Computed values

Compound & System & Method & Remark & Gibbs energy of the first intermediate relative to the separated reactants (adduct, 25 °C) [kJ/mol] & Gibbs energy of the second intermediate relative to the separated reactants (with the bond broken and a new group on the center, 25 °C) [kJ/mol] & Gibbs energy of the third transition state relative to the separated reactants (Sn-O forms and O-O breaks, 25 °C) [kJ/mol] \\
\hline
oxidation of the Si–Sn bond in the SiGeSn cluster model SiH$_3$-SnH$_3$ by HO$_2$⁻ in water & explicit solvation by 3 extra waters, 1 molar etchant, oxidation in more than one elementary step & ωB97M-V/C-PCM//B3LYP-D4 & this method missed its lab check & 9.4 & -25.2 & 13.4 \\